Calculated properties

Q: What does MACE-MPA-0 (machine-learned potential) give for Cu3Al (space group Pm-3m) (in the unit cell of Ni3Al)?
A: The shear modulus (Hill average) is 74.40 GPa, the Young's modulus (Hill average) is 201.0 GPa, the elastic constant C11 is 265.1 GPa, the elastic constant C12 is 204.5 GPa, the elastic constant C44 is 133.7 GPa and the Poisson's ratio (Hill average) is 0.351.
Experiment gives unstrained Cu3Al (bcc, Im-3m) a Young's modulus of 81.4 GPa (polycrystal, 873 K).

Q: What does PET-OMat-S (machine-learned potential) give for Sc4S3 (space group Cmmm)?
A: The shear modulus (Hill average) is 43.66 GPa, the Young's modulus (Hill average) is 111.7 GPa, the Poisson's ratio (Hill average) is 0.279, the longitudinal speed of sound in a polycrystal is 6.469 km/s, the transverse speed of sound in a polycrystal is 3.584 km/s and the elastic Debye temperature is 443.4 K.

Q: What does Stillinger-Weber (force field) give for Zn4STe3 (space group P3m1)?
A: The shear modulus (Hill average) is 28.86 GPa, the Young's modulus (Hill average) is 76.71 GPa, the elastic constant C11 is 127.1 GPa, the elastic constant C12 is 64.22 GPa, the elastic constant C13 is 47.78 GPa and the elastic constant C33 is 105.5 GPa.

Task: estimate the PBEsol result for CsGaCdCl6 (space group P312).
Answer: shear modulus (Hill average) 6.61 GPa, Young's modulus (Hill average) 17.72 GPa, elastic constant C11 34.14 GPa, elastic constant C12 18.36 GPa and elastic constant C13 11.99 GPa

Task: estimate the PET-OMat-S (machine-learned potential) result for LiAgScAlS4 (space group I-4) (in the unit cell of LiAgAlGaS4).
Answer: shear modulus (Hill average) 12.25 GPa, Young's modulus (Hill average) 34.41 GPa, elastic constant C11 74.83 GPa, elastic constant C12 58.87 GPa, elastic constant C13 53.56 GPa and elastic constant C33 62.68 GPa

Q: What does optB88-vdW give for MoOCl4 (molybdenum oxytetrachloride) (space group I4)?
A: The shear modulus (Hill average) is 11.97 GPa, the Young's modulus (Hill average) is 29.49 GPa, the elastic constant C11 is 23.66 GPa, the elastic constant C12 is 12.67 GPa and the elastic constant C13 is 10.93 GPa.

Q: What does MACE-MPA-0 (machine-learned potential) give for Sc2GaSb (space group Cmcm)?
A: The shear modulus (Hill average) is 37.72 GPa, the Young's modulus (Hill average) is 93.89 GPa, the Poisson's ratio (Hill average) is 0.245, the longitudinal speed of sound in a polycrystal is 4.695 km/s, the transverse speed of sound in a polycrystal is 2.729 km/s and the elastic Debye temperature is 316.7 K.

Q: What does MACE-MPA-0 (machine-learned potential) give for CuRhAl12 (space group R-3)?
A: The shear modulus (Hill average) is 24.95 GPa, the Young's modulus (Hill average) is 68.97 GPa, the elastic constant C11 is 130.4 GPa, the elastic constant C12 is 82.48 GPa, the elastic constant C13 is 82.79 GPa and the elastic constant C33 is 120.6 GPa.